First-principles data

We ran HSE06-D3(BJ)//r2SCAN+rVV10 on the etch step *NH + HBr(g) → Br (on 1 Si) + *NH-H (HBr splitting its H-Br bond; once the site has reacted with 1 HBr) on bare β-Si₃N₄(0001) slab (cell area 1.50 nm²) (remark: not checked against measurements; the surface is metastable, as it has a lower form) and found that its activation barrier relative to the adsorbed reactants is 0.07 eV, its E_TS (relative to separated reactants) is -0.86 eV and its reverse activation energy is 1.26 eV.